First-principles data

Q: What does r2SCAN ΔSCF on r2SCAN+rVV10 geometries give for a surface Ti atom (bonded to 3 O, and to O and 2 Cl of the adsorbate; 1.1 Å above the adsorbate-free surface's top heavy atom) beside intact adsorbed MoOCl4 on TiN(111), with a full layer of O in the places of the next N, and H on one O in three (coverage 1.08 per nm²) (remark: its lab check passed, but had no case like this; an idealized termination; its calibration, in a metal, may not carry over; a bond of the surface opens; may include a change of magnetic state)?
A: The BE(Ti 2p3/2) relative to the Fermi edge with single-line experimental calibration is 454.85 eV.

Q: What does RPBE ΔSCF on r2SCAN+rVV10 geometries give for a surface Ti atom (bonded to H and 8 Si, and to C and Al of the adsorbate; 0.1 Å above the adsorbate-free surface's top heavy atom) beside intact adsorbed AlMe3 on bare C54-TiSi2(001) (coverage 0.64 per nm²) (remark: its lab check passed, but had no case like this; the thin slab distorts; the surface is metastable, as it has a lower form; its calibration, in a metal, may not carry over; a bond of the surface opens)?
A: The BE(Ti 2p3/2) relative to the Fermi edge with single-line experimental calibration is 454.03 eV.